DFT results

With DD-RSH-CAM, we obtain for Y substituting for Mg in chalcopyrite MgSiP2 [I-42d] (1 in 10) a theoretical energy separation between the highest filled and lowest empty states of 0.000 eV.

With r2SCAN+rVV10, we obtain for the neutral point defect V_Pb in PbCdRb2 [Cmcm, orthorhombic] (simulation box of 32 atoms) (remark: doubtful: the moment doesn't fit the electron count, so bands are partly filled on this k-mesh) a theoretical energy separation between the highest filled and lowest empty states of 0.000 eV.

Calculations on the point defect Cu_Pd (site 2 of 5) in Sn3Pd12Pt [P4/mmm, tetragonal] (substituted fraction x = 1/24) with HSE06 hybrid DFT yield a theoretical energy separation between the highest filled and lowest empty states of 0.000 eV.

With DD-r2SCANH, we obtain for a neutral F interstitial in CsVF3 [Pm-3m] (30-atom cell) a theoretical energy separation between the highest filled and lowest empty states of 1.778 eV, a total spin magnetic moment of the cell of 1 μB and a largest atomic spin magnetic moment of 2.503 μB.

Calculations on the point defect Pb_Li (site 2 of 3) in lithium orthoniobate (Li3NbO4) [P2/c, monoclinic] (substituted fraction x = 1/12) with TM yield a theoretical energy separation between the highest filled and lowest empty states of 0.614 eV.

Calculations on the point defect Cl_Se (site 6 of 6) in TlYP2Se6 [P2_1, monoclinic] (4.17% Cl doping) with HSE06 hybrid DFT yield a theoretical energy separation between the highest filled and lowest empty states of 1.024 eV, a total spin magnetic moment of the cell of 1 μB and a largest atomic spin magnetic moment of 0.209 μB.

With HSE06 hybrid DFT, we obtain for the neutral point defect Sb_In (site 3 of 6) in Ga2In6As7Sb [Cm, monoclinic] (simulation box of 48 atoms) a theoretical energy separation between the highest filled and lowest empty states of 0.000 eV.

With DFT (PBEsol), we obtain for the point defect Ag_Mg in Al2MgBa2As4 [P-1, triclinic] (substituted fraction x = 1/4) a theoretical energy separation between the highest filled and lowest empty states of 0.000 eV.

Calculations on N substituting for P (site 1 of 2) in SrV2P4O14 [P-1] (1 in 8) with HSE06 hybrid DFT yield a theoretical energy separation between the highest filled and lowest empty states of 1.829 eV, a total spin magnetic moment of the cell of 8 μB and a largest atomic spin magnetic moment of 1.636 μB.

Calculations on Cl substituting for Te in Pb2SeTe [Pmn21] (1 in 8) with DFT-LDA yield a theoretical energy separation between the highest filled and lowest empty states of 0.000 eV.

With DFT (PBEsol), we obtain for the neutral point defect Se_Cl in Ni3Se4O10Cl2 [C2/m, monoclinic] (simulation box of 38 atoms) (remark: not the ground state) a theoretical energy separation between the highest filled and lowest empty states of 0.070 eV.

Calculations on the neutral point defect Sn_i in PtSnS4 [P-3m1, trigonal] (simulation box of 36 atoms) with rev-vdW-DF2 yield a theoretical energy separation between the highest filled and lowest empty states of 0.000 eV.

Calculations on the neutral point defect V_Mg (site 3 of 3) in SnMg3SrN4 [Cm, monoclinic] (simulation box of 27 atoms) with HSE06 hybrid DFT yield a theoretical energy separation between the highest filled and lowest empty states of 0.221 eV, a total spin magnetic moment of the cell of 2 μB and a largest atomic spin magnetic moment of 0.556 μB.

Calculations on the point defect Pt_In in zinc-blende indium antimonide (substituted fraction x = 1/16) with DFT-LDA yield a theoretical energy separation between the highest filled and lowest empty states of 0.000 eV.

With DFT (PBEsol), we obtain for the point defect Bi_Se (next to 1 Cu and 2 Sb) in Cu2BaSb2Se6 [P-1, triclinic] (substituted fraction x = 1/18) a theoretical energy separation between the highest filled and lowest empty states of 0.000 eV and a theoretical largest gap near E_F of 0.418 eV.

With DFT (PBEsol), we obtain for the point defect Sb_Te in Ge7S2Se4Te [R3m, rhombohedral] (substituted fraction x = 1/4) (remark: doubtful: it relaxed to a cell whose proportions differ from the given one's by over 8%) a theoretical energy separation between the highest filled and lowest empty states of 0.000 eV.

Calculations on the point defect Si_Bi (site 2 of 3) in nevskite (bismuth monoselenide) (16.7% Si doping) with r2SCAN+rVV10 yield a theoretical energy separation between the highest filled and lowest empty states of 0.000 eV.

Calculations on Zn substituting for In in In2GaAsSb2 [I-4m2] (1 in 10) with HSE06 hybrid DFT yield a theoretical energy separation between the highest filled and lowest empty states of 0.000 eV.

With DFT (PBEsol), we obtain for a neutral Mo vacancy in LiLa2MoO6 [P21/c] (40-atom cell) a theoretical energy separation between the highest filled and lowest empty states of 0.209 eV.

With r2SCAN50, we obtain for the neutral point defect Ga_i in Al2Ga3ScN6 [R3, rhombohedral] (simulation box of 48 atoms) a theoretical energy separation between the highest filled and lowest empty states of 2.715 eV, a total spin magnetic moment of the cell of 1 μB and a largest atomic spin magnetic moment of 0.068 μB.

With optB88-vdW, we obtain for the neutral point defect V_Sn in SnGeSi2Se8 [C2, monoclinic] (simulation box of 48 atoms) a theoretical energy separation between the highest filled and lowest empty states of 0.351 eV.

Calculations on the point defect S_Br (3-fold site) in NaIBr3 [P-1, triclinic] (substituted fraction x = 1/18) with CAM-B3LYP yield a theoretical energy separation between the highest filled and lowest empty states of 4.277 eV, a total spin magnetic moment of the cell of 1 μB and a largest atomic spin magnetic moment of 0.460 μB.

Calculations on the point defect Sb_Te (next to 4 Cd) in Hg2Cd3Se2Te3 [Cm, monoclinic] (substituted fraction x = 1/9) with optB88-vdW yield a theoretical energy separation between the highest filled and lowest empty states of 0.000 eV.

With DFT-LDA, we obtain for Ga substituting for Sn in Mg8SiSn3 [Pm-3m] (1 in 6) a theoretical energy separation between the highest filled and lowest empty states of 0.000 eV and a theoretical largest gap near E_F of 0.205 eV.